compound  space group  case  theory  formation enthalpy [eV]
PuAl3  Pm-3m, cubic  neutral plutonium vacancy defect, 32-atom host supercell, Pu-rich regime  PET-OMat-S (machine-learned potential)  2.48
Ti2Ir2In  P4/mbm  neutral Ti-on-In antisite, 30-atom cell, from the pure elements  GGA-PBEsol  -0.06